Simulation summary

4H-SiC [P63mc], vacancy on Si's site, 4H polytype, quasi-cubic (k) Si site, charge +2, no free-carrier scattering, averaged over directions
functional: PBEsol (partly with r2SCAN force constants) + T-matrix and Boltzmann transport
remark: the same calculation in r2SCAN missed its lab check on dopants that give free carriers; the defect's scattering is probably a little low; the change in the bonds probably reaches beyond the atoms calculated; rough, as it's largely extrapolated to long waves; rough, as its electronic state depends on the k-points; a lower structure may have been missed; this charge state may not be the stable one; sensitive to a small gap between the defect's levels
phonon thermal conductivity at room temperature and a defect density of 1 × 10²¹ cm⁻³: 42.7 W/m-K

AlN (aluminum nitride), Cᵢ defect, -2 charge state, 1 × 10²⁰ defects per cm³, excluding scattering by free carriers, isotropic average
functional: HSE06 (partly with r2SCAN force constants) + T-matrix and Boltzmann transport
remark: the same calculation in r2SCAN missed its lab check on dopants that give free carriers; the defect's scattering is probably a little low; from a small supercell, whose images affect the defect strongly
phonon thermal conductivity at room temperature including only the defect's force-constant perturbation and not its mass: 145 W/m-K

ZnInGaO₄ (indium gallium zinc oxide) [R3m], Na_In defect, ordered model, q = -2, n_def = 1×10²⁰ cm⁻³, without phonon-carrier scattering
functional: r2SCAN + T-matrix and Boltzmann transport
remark: this method missed its lab check on dopants that give free carriers; the defect's scattering is probably a little low; the change in the bonds probably reaches beyond the atoms calculated; the real, disordered material conducts heat much less well
lattice thermal conductivity perpendicular to the c axis at room temperature: 22.7 W/m-K
phonon thermal conductivity parallel to the c-axis at room temperature: 17.7 W/m-K